## ordered In₀.₃₇₅Ga₀.₃₇₅Al₀.₂₅As (space group P3m1), -2.4% isotropic strain within the (0001) plane
PBE results
energy relative to the unstrained cell: 12.52 meV/atom
mean in-plane stress, positive in tension: -3.309 GPa